First-principles data

Formula  Space group  Case  Method  Remark  Result
Mn4CuAl5  P4/mmm  (110) surface, 7.8 Å film  PBEsol  -  surface energy 2.02 J/m²
intermetallic Co₄Pt₅Cu  No. 123  (101) surface plane, t_film = 10.6 Å  PBEsol  -  magnetic moment 0.94 μB per atom
SnGe₅Si₈  No. 44  As_Ge defect (site 3 of 5), 1 out of 10  r2SCAN  doubtful  substitution energy 0.60 eV
intermetallic TaRh₂Ni  No. 123  neutral Rh_Ni defect, relative to the pure elements, supercell of 32 atoms  SevenNet-0 (machine-learned potential)  -  formation energy -0.48 eV